Calculated properties

Task: estimate the r²SCAN+rVV10 result for the etch step (*O)SiF3 + CF4(g) → *OCF3 + SiF4(g) (CF4 breaking the last Si-O back bond; once the site has reacted with 1 HF) on amorphous SiO₂ slab carrying 4.1 F atoms per nm² of surface (at the Si that starts bonded to F at 1.56, F at 1.57, F at 1.57 and O at 1.61 Å, whose 1.61 Å bond breaks, 1.45 nm² cell) (remark: not checked against measurements; one patch of a glass that a learned potential made; one site of one small amorphous model; the surface is metastable, as it has a lower form).
Answer: adsorption energy before reaction (negative if bound) -0.21 eV, reaction energy (from the separated reactants to the separated products) -0.02 eV, reaction energy (from the separated reactants to the adsorbed products, before desorption) -0.40 eV and desorption energy of the gaseous product 0.38 eV

Q: What does ωB97M-V//r²SCAN+rVV10 give for the etch step *Al + *OH + HCl(g) → *Al-Cl + H2O(g) (HCl turning OH into H2O) on amorphous Al₂O₃ with an OH coverage of 7.2 nm⁻² (1.11 nm² cell) (remark: not checked against measurements; one patch of a glass that a learned potential made; other bonds change too; the surface is metastable, as it has a lower form)?
A: The adsorption energy before reaction (negative if bound) is -0.44 eV.

Q: What does HSE06-D3(BJ)//r²SCAN+rVV10 give for the etch step (*N)SiF3 + PF5(g) → *N(PF4) + SiF4(g) (PF5 breaking the last Si-N back bond; once the site has reacted with 2 HF; the site also has a dative bond) on β-Si3N4(0001) with 6.0 NH2 and 6.0 NH per nm² (1.50 nm² cell) (remark: not checked against measurements; the reference surface relaxed to a lower form)?
A: The adsorption energy before reaction (negative if bound) is -0.27 eV.

Q: What does RPBE//r²SCAN+rVV10 give for the etch step (*C)3Si(OH) + H2O(g) → (*C)2Si(OH)2 + *CH (H2O breaking the Si-C back bond) on 4H-SiC(0001), with one OH on each top Si atom (0.98 nm² cell) (remark: not checked against measurements; on the hexagonally stacked one of this polytype's two terraces)?
A: The adsorption energy before reaction (negative if bound) is -0.05 eV, the reaction energy (from the separated reactants to the product) is 2.85 eV and the reaction energy (from the separated reactants to the product, at the best site found) is 2.71 eV.

Q: What does r²SCAN+rVV10 give for the reaction Si2H6(g) + Cl* → SiH3* + SiH3Cl(g) (exchange with a surface group; the two bonds swap partners) at a surface Ge atom next to Si on Cl-terminated Si(001)-(2×1) (2.36 nm² cell) (remark: not checked against measurements)?
A: The adsorption energy before reaction (negative if bound) is -0.23 eV, the reaction energy (from the separated reactants to the separated products) is -0.68 eV and the reaction energy (from the separated reactants to the adsorbed products, before desorption) is -0.56 eV.

Q: What does RPBE//r²SCAN+rVV10 give for the reaction H2(g) + Cl* → H* + HCl(g) (exchange with a surface group; the two bonds swap partners) at a surface Sn atom next to Ge on Cl-terminated Ge(001)-(2×1) (2.56 nm² cell) (remark: not checked against measurements)?
A: The adsorption energy before reaction (negative if bound) is 0.03 eV, the reaction energy (from the separated reactants to the separated products) is 0.53 eV, the reaction energy (from the separated reactants to the adsorbed products, before desorption) is 0.65 eV and the desorption energy of the gaseous product is -0.12 eV.

Q: What does r²SCAN+rVV10 give for the etch step (*Ge)2(*GeF)SiF + HF(g) → (*Ge)(*GeF)SiF2 + *GeH (HF breaking the Si-Ge back bond; Ge in place of three of the site's Si neighbours) on Si(100)-(2×1), with one F on each dimer atom (1.18 nm² cell) (remark: not checked against measurements)?
A: The adsorption energy before reaction (negative if bound) is -0.42 eV and the reaction energy (from the separated reactants to the product) is -0.72 eV.

Task: estimate the r²SCAN+rVV10 result for the ligand transfer F* + B(CH3)3 → CH3* + BF(CH3)2, which hands CH3 to a top Hf atom (originally bonded to 6 F) on HfF₄(100) (1.52 nm² cell) (remark: not checked against measurements).
Answer: adsorption energy before reaction (negative if bound) -0.42 eV, reaction energy (from the separated reactants to the separated products) 0.70 eV, reaction energy (from the separated reactants to the adsorbed products, before desorption) -0.18 eV and desorption energy of the gaseous product 0.88 eV

Q: What does ωB97M-V//r²SCAN+rVV10 give for the ligand transfer F* + SiCl(CH3)3 → Cl* + SiF(CH3)3, which hands Cl to a top Zr atom (originally bonded to 6 F) on β-ZrF₄ (100) facet (1.54 nm² cell) (remark: not checked against measurements)?
A: The adsorption energy before reaction (negative if bound) is -1.08 eV, the reaction energy (from the separated reactants to the separated products) is -0.11 eV, the reaction energy (from the separated reactants to the adsorbed products, before desorption) is -1.03 eV and the desorption energy of the gaseous product is 0.93 eV.

Task: estimate the rev-vdW-DF2//r²SCAN+rVV10 result for the reaction B(CH3)3(g) → B(CH3)2* + CH3* (dissociative adsorption) at the two atoms of one dimer (bare Ge and bare Ge) on otherwise H-covered Ge(001)-2×1 (2.56 nm² cell) (remark: not checked against measurements).
Answer: adsorption energy before reaction (negative if bound) -0.37 eV and reaction energy (from the separated reactants to the product) -1.02 eV

Task: estimate the RPBE//r²SCAN+rVV10 result for the etch step HF(g) → F (on 1 Pt) + H (on 1 O) (HF splitting its H-F bond, starting over Pt and O) on Pt(111), with a quarter layer of O in fcc hollows (2×2) (1.07 nm² cell) (remark: not checked against measurements; its electronic state is in doubt).
Answer: adsorption energy before reaction (negative if bound) 0.05 eV and reaction energy (from the separated reactants to the product) 0.31 eV

Task: estimate the HSE06-D3(BJ)//r²SCAN+rVV10 result for the ligand transfer F* + In(CH3)3 → CH3* + InF(CH3)2, which hands CH3 to a top La atom (originally bonded to 9 F) on LaF3(0001) (1.33 nm² cell) (remark: not checked against measurements).
Answer: adsorption energy before reaction (negative if bound) -1.13 eV and reaction energy (from the separated reactants to the separated products) 1.66 eV